When the band of the bend of OH bonded to Si and Y (one mode per cell) at the reacting site before the step Y-O-H* + HfCl4 → Y-O-HfCl3* + HCl (earlier: YCp3 binds at O-H and loses Cp as CpH, then H2O replaces the grafted group's Cp with OH, releasing CpH (twice)) on α-cristobalite SiO₂(101) slab bearing 4.9 single silanols (≡Si-OH) per square nanometer of surface (cell covering 1.6 square nanometres) is calculated with rev-vdW-DF2 (remark: not checked against measurements; one OH had gained or lost an atom beforehand, which the equation doesn't show), the IR intensity per cell from the dynamic dipole normal to the surface is 45 km/mol.